First-principles data

| Crystal | Symmetry | Case | Method | Result |
|---|---|---|---|---|
| wurtzite TeZn | - | Ge substitutional on Zn (GeZn), 1 in 18 | MACE-MPA-0 (machine-learned potential) | energy of substitution 1.5 eV |
| AtTl | Fm-3m | neutral vacancy on the At sublattice (VAt), 32-atom cell | HSE06 hybrid DFT | calculated occupied-unoccupied gap 0.000 eV |
| O8W2Zr | - | N substitutional on O (NO) (1-fold site) in a sheet, 1 in 24 | HSE06 hybrid DFT | EA 6.6 eV |
| AgBiIn4Ni6 | Imm2 | Au substitutional on Ni (AuNi) (site 1 of 2), 1 in 18 | HSE06 hybrid DFT | DOS near EF (about ±0.4 eV) 0.350 states/eV per atom |
| GeMnSc (001) | P4/nmm | 6.7 Å film | DFT (PBEsol) | DOS near EF (about ±0.2 eV) 0.322 states/eV per atom; spin polarisation near the Fermi level -85.52 %; largest local magnetic moment (spin contribution) 2.001 μB |
| NiTa8 (110) | I4/mmm | 13.5 Å film | HSEsol | DOS near EF (about ±0.2 eV) 0.860 states/eV per atom |
| Br3CuRb2 | Pnma | S substitutional on Br (SBr) (site 1 of 3), 1 in 24 | DFT (PBEsol) | total spin moment ms of the cell 0.994 μB; largest local magnetic moment (spin contribution) 0.256 μB |
| Cu2MoTi3 (110) | P4/mmm | 8.9 Å film | DFT-LDA | DOS near EF (about ±0.2 eV) 1.190 states/eV per atom |